Simulation summary

* ordered Hf0.5Zr0.5O2 (Pc), Sc_Hf-Va_O, at an O site coordinated by 2 Hf and 1 Zr (mean distance 2.11 Å), magnetic moment 1 μB in charge state -2 and 0 μB in charge state -3, metastable configuration in charge state -2: DFT-HSE06 (remark: the pair isn't bound at some charges; such energies were too low in their lab check) vertical electron photoionization energy of the defect in charge state -3 1.39 eV